Crystal  Case  Theory  Remark  Result
free-standing (010) slab of monoclinic (P21/c) HfO2 with 6 cation layers  surface loading of 4 H2O for every 26 Å² of each face  LDA on r2SCAN+rVV10 geometries  the same calculation in r2SCAN+rVV10 missed its lab check  surface energy γ (mean of both faces, relative to the crystal and free H2O at 0 K) -1.79 J/m²; adsorption energy per H2O relative to the bare film (negative if favorable) -1.449 eV
a free-standing (001) film of 6 cation layers cut from monoclinic (P21/c) ZrO2  at -1.5% biaxial strain, bare  LDA on r2SCAN+rVV10 geometries  not checked against measurements  surface energy γ (mean of both faces, relative to the equally strained crystal) 1.80 J/m²; ΔE vs. unstrained bulk m-phase (P21/c) 484.3 meV per cation; parent-crystal energy at the film's strain, referenced to the bulk monoclinic P21/c phase at zero strain -2.4 meV per cation; absolute electrostatic potential energy difference between the vacuum regions on either side of the slab 0.00 eV
a free-standing (111) film of 5 cation layers cut from monoclinic (P21/c) Hf0.5Zr0.5O2  Hf and Zr in alternate planes, with 4 H2O taken up on each face per 49 Å² cell  PBEsol on r2SCAN+rVV10 geometries  the same calculation in r2SCAN+rVV10 missed its lab check  surface energy γ (mean of both faces, relative to the crystal and free H2O at 0 K) -0.23 J/m²; adsorption energy per H2O relative to the bare film (negative if favorable) -1.204 eV